First-principles data

Task: estimate the PBEsol result for wurtzite SiGe.
Answer: mixing energy relative to Si and Ge in the P63/mmc structure 15.71 meV per atom